Computed values

## In-Zn-O in the amorphous phase (In:Zn at. ratio 2:1), O atom (neighbours Zn at 1.99 Å (which has 4 O), In at 2.09 Å (5 O), In at 2.14 Å (5 O), In at 2.21 Å (6 O)), defect-free, melt-quenched sample 6
r2SCAN ΔSCF results
remark: not checked against measurements; a learned potential made the glass
EB(O 1s) − ⟨EB(O 1s, defect-free film)⟩: 0.07 eV

## In-Ga-O in the amorphous phase (In:Ga at. ratio 1:2), O atom (neighbours Ga at 1.82 Å (which has 4 O), In at 2.06 Å (5 O), In at 2.12 Å (6 O)), defect-free, melt-quenched sample 6
HSE06 ΔSCF on r2SCAN geometries results
remark: not checked against measurements; a learned potential made the glass
EB(O 1s) − ⟨EB(O 1s, defect-free film)⟩: -0.19 eV

## amorphous In-Ga-Zn oxide (In:Ga:Zn = 1:4:1), O atom (neighbours Ga at 1.90 Å (which has 4 O), Ga at 1.94 Å (5 O), Ga at 2.06 Å (5 O), Ga at 2.13 Å (5 O); 3.66 Å from the defect) at interstitial H (charge -1; as H on metal; nearest metals Ga at 1.6 Å, Ga at 1.6 Å, Ga at 2.5 Å, Ga at 3.1 Å and Ga at 3.3 Å)
HSE06 ΔSCF on r2SCAN geometries results
remark: not checked against measurements; a learned potential made the glass; usually not the lowest form at this charge; includes a lasting rearrangement of the glass; without the cell's charged background, about 0.2 eV higher per unit of positive charge
EB(O 1s) − ⟨EB(O 1s, defect-free film)⟩: 0.44 eV

## amorphous In-Ga-Zn-O (In:Ga:Zn = 10:1:1), O atom (neighbours Ga at 1.86 Å (which has 4 O), In at 2.18 Å (5 O), In at 2.41 Å (5 O), In at 2.42 Å (6 O); 2.45 Å from the defect) at interstitial H (charge -1; as H on metal; nearest metals In at 1.9 Å, In at 2.1 Å, Ga at 2.3 Å, Ga at 2.6 Å and In at 2.8 Å)
LAK ΔSCF on r2SCAN geometries results
remark: not checked against measurements; a learned potential made the glass; usually not the lowest form at this charge; without the cell's charged background, about 0.2 eV higher per unit of positive charge
EB(O 1s) − ⟨EB(O 1s, defect-free film)⟩: 0.36 eV

## amorphous In-Ga-Zn-O (In:Ga:Zn = 1:3:2), O atom (neighbours Zn at 1.94 Å (which has 4 O), Zn at 2.01 Å (4 O), Zn at 2.06 Å (4 O), In at 2.17 Å (6 O)), defect-free, melt-quenched sample 8
HSE06 ΔSCF on r2SCAN geometries results
remark: not checked against measurements; a learned potential made the glass
EB(O 1s) − ⟨EB(O 1s, defect-free film)⟩: -0.44 eV

## m-O2Zr, Ti atom occupying a Zr lattice site complexed with a native O interstitial (Ti(Zr)–O(i)), charge +2, atom: O with 2 O at 1.46 to 1.48 Å, 1 Ti at 2.22 Å and 1 Zr at 2.69 Å, part of the defect
PBEsol ΔSCF on r2SCAN geometries results
remark: such values missed their lab check; less sure, as charge may have moved towards the hole
O 1s binding energy minus its site-averaged value in the defect-free lattice: 5.28 eV

## amorphous In-Ga-Zn oxide (In:Ga:Zn = 1:3:6), O atom (neighbours Ga at 1.84 Å (which has 4 O), Zn at 1.96 Å (3 O), Zn at 2.09 Å (5 O), Zn at 2.23 Å (4 O); 2.83 Å from the defect) at an O vacancy holding one H (charge +1; as H on metal; the missing O was bonded to 1 Ga and 3 Zn; nearest metals Ga at 1.8 Å, Zn at 2.0 Å, Zn at 2.3 Å, Zn at 2.8 Å and Ga at 3.4 Å)
r2SCAN ΔSCF results
remark: not checked against measurements; a learned potential made the glass; without the cell's charged background, about 0.2 eV higher per unit of positive charge
EB(O 1s) − ⟨EB(O 1s, defect-free film)⟩: 0.01 eV

## amorphous In-Zn oxide (In:Zn = 5:1), O atom (of a hydroxyl; neighbours Zn at 1.91 Å (which has 5 O), In at 2.10 Å (5 O); H at 1.005 Å; 1.0 Å from the defect) at interstitial H (charge -1; as a hydroxyl; nearest metals Zn at 2.3 Å, Zn at 2.6 Å, In at 2.7 Å, In at 2.7 Å and In at 3.0 Å)
r2SCAN ΔSCF results
remark: a learned potential made the glass; it may ionize in a larger cell; metals trap two of the electrons, and in HSE06 such forms are almost never as stable as charge +1; includes a lasting rearrangement of the glass; without the cell's charged background, about 0.2 eV higher per unit of positive charge
EB(O 1s) − ⟨EB(O 1s, defect-free film)⟩: 0.94 eV

## bare AlN(10-10), O atom (bonded to C, and to Al of the surface; O-C 1.21 Å, O-surface Al 1.87 Å; one of 2 alike) of intact adsorbed Mo(CO)6, coverage 1.08 per nm²
PBEsol ΔSCF on r2SCAN+rVV10 geometries results
remark: not checked against measurements; a bond of the surface opens
shift in O 1s binding energy from O bonded to C in gaseous hexacarbonylmolybdenum: -1.74 eV

## amorphous In-Ga oxide (In:Ga = 1:1), O atom (neighbours Ga at 1.84 Å (which has 4 O), Ga at 1.85 Å (4 O), In at 2.20 Å (6 O)), defect-free, quenched sample 6
HSE06 ΔSCF on r2SCAN geometries results
remark: not checked against measurements; a learned potential made the glass
EB(O 1s) − ⟨EB(O 1s, defect-free film)⟩: -0.28 eV

## Ga-Zn-O in the amorphous phase (Ga:Zn at. ratio 1:1), O atom (neighbours Ga at 1.87 Å (which has 4 O), Zn at 1.90 Å (3 O), Zn at 1.97 Å (4 O), Zn at 2.15 Å (4 O); 2.75 Å from the defect) at an O vacancy (charge +2; the missing O was bonded to 4 Zn; nearest metals Zn at 2.3 Å, Zn at 2.5 Å, Zn at 2.7 Å, Zn at 2.7 Å and Ga at 3.3 Å)
LAK ΔSCF on r2SCAN geometries results
remark: not checked against measurements; a learned potential made the glass; without the cell's charged background, about 0.2 eV higher per unit of positive charge
EB(O 1s) − ⟨EB(O 1s, defect-free film)⟩: 0.61 eV

## bilayer of a-HfO2 on top of a-InGaZn4O7, O atom (bonded to 1 Ga at 1.83 Å and 2 Hf at 2.16 to 2.25 Å; 3.1 Å from the defect's centre; 0.8 Å into the amorphous HfO2 from the interface) at In on Hf's site (charge -1; 0.6 Å into the amorphous HfO2 from the interface) in a stack
PBEsol ΔSCF on HSE06 geometries results
remark: atoms' shifts narrowly missed their lab check; one small model of the interface
O 1s chemical shift from the average binding energy in the bulk-like region of the amorphous HfO2 in the absence of the defect: 0.05 eV
O 1s ΔBE (initial-state part, ref. mean BE inside a-HfO2 without the defect): 0.10 eV
core-hole relaxation contribution to the O 1s chemical shift vs. the defect-free a-HfO2 interior average: -0.05 eV

## hexagonal La2O3 in P-3m1, Sr atom occupying a La lattice site complexed with a Zr atom occupying a La lattice site (SrLa–ZrLa), charge 0, atom: O with 1 Zr at 2.07 Å, 2 La at 2.38 Å and 1 Sr at 2.45 Å, 2.1 Å from the defect
HSE06 ΔSCF on r2SCAN geometries results
remark: such values missed their lab check
O 1s core-level shift relative to the same site in the perfect crystal: 0.32 eV
O 1s binding energy minus its site-averaged value in the defect-free lattice: 0.45 eV

## TiO2(001) (anatase, hydroxylated, terminal OH at 4.7 nm⁻²), O atom (in C3H8O2Ti; bonded to C and Ti) of the adsorbed product of the step (O)2Ti(OiPr)2* + H2O → (O)2Ti(OH)(OiPr)* + iPrOH (earlier: Ti(OiPr)4 binds at O-H and loses OiPr as iPrOH, then the grafted group loses OiPr as iPrOH to another O-H), adsorbed at an areal density of 0.78/nm²
r2SCAN ΔSCF on r2SCAN+rVV10 geometries results
remark: not checked against measurements; the real surface's full reconstruction is left out; the product may have lower forms
core-level O 1s binding-energy shift relative to O bonded to C and Ti in gaseous Ti(OiPr)4: 0.16 eV
initial-state part of the O 1s shift (relative to O bonded to C and Ti in gaseous Ti(OiPr)4): 1.20 eV
final-state (screening) part of the O 1s shift (relative to O bonded to C and Ti in gaseous Ti(OiPr)4): -1.04 eV

## amorphous SiO2 on single-layer MoS2, O atom (bonded to 2 Si at 1.62 Å with an angle of 129°; 5.3 Å from the defect's centre; 6.3 Å into the amorphous SiO2 from the interface) at an O vacancy (charge 0; 2.7 Å into the amorphous SiO2 from the interface) in a stack
HSE06 ΔSCF on HSE06+D3(BJ) geometries results
remark: atoms' shifts narrowly missed their lab check; one small model of the interface
O 1s core-level shift (CLS) referenced to the same atom in the defect-free cell: 0.01 eV

## HfO2/SiO2/Si(001), O atom (bonded to 3 Hf at 1.99 to 2.19 Å; 2.8 Å from the defect's centre; 2.9 Å into the amorphous HfO2 from the SiO2/HfO2 interface nearest the channel's upper face) at an O vacancy (charge 0; 4.5 Å into the amorphous HfO2 from the SiO2/HfO2 interface nearest the channel's upper face) in a stack
HSE06 ΔSCF results
remark: atoms' shifts narrowly missed their lab check; one small model of the interface; includes this model's interface dipole
O 1s binding energy shift with respect to the average peak position within the amorphous SiO2 on top of the channel without the defect: -1.49 eV